Q: What does r2SCAN meta-GGA give for Hf2Ta3C5 in R-3m?
A: The ΔE$_f$ is -0.9 eV atom⁻¹.

Q: What does DFT-LDA give for B$_2$NSb in Amm2 (remark: doubtful: it includes the strain energy of another functional's geometry)?
A: The ΔE$_f$ is 0.5 eV atom⁻¹.

Task: estimate the PET-MAD-S 1.6 (machine-learned potential) result for TiMoSe4 in Imma.
Answer: ΔE$_f$ -0.8 eV atom⁻¹

Q: What does PBE+D3(BJ) give for HgAg$_2$Si in F$\bar{4}$3m?
A: The ΔE$_f$ is 0.3 eV atom⁻¹.

Q: What does DFT (PBEsol) give for Pb3Ge3WO12 in R3?
A: The ΔE$_f$ is -1.6 eV atom⁻¹.

Q: What does DFT (PBEsol) give for TaAs in F-43m?
A: The ΔE$_f$ is 0.6 eV atom⁻¹.

Q: What does DFT (PBEsol) give for TiTaC$_2$ in P4/mmm?
A: The ΔE$_f$ is -0.9 eV atom⁻¹.

Q: What does r2SCAN meta-GGA give for CoPdO$_2$ delafossite?
A: The ΔE$_f$ is -1.1 eV atom⁻¹.

Q: What does MACE-MPA-0 (machine-learned potential) give for YCl in R$\bar{3}$m (remark: doubtful: it includes the strain energy of another functional's geometry)?
A: The ΔE$_f$ is -1.6 eV atom⁻¹.

Task: estimate the SevenNet-l3i5 (machine-learned potential) result for Cu$_2$CdO$_3$ in P3m1.
Answer: ΔE$_f$ -0.5 eV atom⁻¹

Task: estimate the DFT (PBE) result for Zn$_5$FeO$_6$ in Cm.
Answer: ΔE$_f$ -1.3 eV atom⁻¹

Task: estimate the r2SCAN meta-GGA result for SnZrHf$_2$O$_8$ in I$\bar{4}$2m.
Answer: ΔE$_f$ -3.2 eV atom⁻¹